Simulation summary

| Compound | System | Functional | Result |
|---|---|---|---|
| Si(110), with one H on each top Si atom, then modified (added HF: 1.6 per nm²) | recoil ejection of H from the surface, kick along the outward normal to the H atom, which has 1 H-Si bond to the surface and lies 0.71 Å below the highest atom, 1.25 nm² cell at 0 K, one trajectory after a recoil of 4.434 eV | r²SCAN molecular dynamics | displacement of H along the outward surface normal after 1.88 fs 0.54 angstrom; displacement of H along the outward surface normal after 3.95 fs 1.07 angstrom; displacement of H along the outward surface normal after 6.54 fs 1.58 angstrom; displacement of H along the outward surface normal after 10.15 fs 2.06 angstrom; displacement of H along the outward surface normal after 14.98 fs 2.52 angstrom; displacement of H along the outward surface normal after 22.2 fs 3.03 angstrom |
| Si0.5Ge0.5(100)-2×1 passivated with one hydrogen atom per dimer atom | recoil ejection of H from the surface, H recoil of 3.461 eV, one trajectory, polar 25° from the outward normal, azimuth random among open directions, H outermost with 1 H-Ge bond to the surface, 1.22 nm² cell, 0 K | r²SCAN molecular dynamics | displacement of H along the outward surface normal after 2.61 fs 0.56 angstrom; displacement of H along the outward surface normal after 5.59 fs 1.01 angstrom; displacement of H along the outward surface normal after 11.47 fs 1.56 angstrom |
| surface obtained by adding 7.2 H atoms per nm² to bare Mo(110) | recoil ejection of H from the surface, PKA: outermost H with 3 H–Mo bonds to the surface, E_PKA = 3.318 eV, direction: outward normal, cell: 0.84 nm², temperature: 0 K, one trajectory | r²SCAN molecular dynamics | displacement of H along the outward surface normal after 2.19 fs 0.54 angstrom; displacement of H along the outward surface normal after 4.73 fs 1.07 angstrom; displacement of H along the outward surface normal after 7.45 fs 1.50 angstrom; displacement of H along the outward surface normal after 12.22 fs 2.02 angstrom; displacement of H along the outward surface normal after 19.29 fs 2.52 angstrom |